Calculated properties

## tetragonal MgCo4Ge6 in #121
r²SCAN results
Co 3d partial density of states at the Fermi level per eV per Co atom: 0.43
Ge 4s partial density of states at the Fermi level per eV per Ge atom: 0.021
Ge 4p partial density of states at the Fermi level per eV per Ge atom: 0.14

## tetragonal La2NiAu3Ge4 in #115
r²SCAN results
La 5d partial density of states at the Fermi level per eV per La atom: 0.61
La 4f partial density of states at the Fermi level per eV per La atom: 0.097
Ni 3d partial density of states at the Fermi level per eV per Ni atom: 0.78
Au 5d partial density of states at the Fermi level per eV per Au atom: 0.11
Ge 4s partial density of states at the Fermi level per eV per Ge atom: 0.056
Ge 4p partial density of states at the Fermi level per eV per Ge atom: 0.36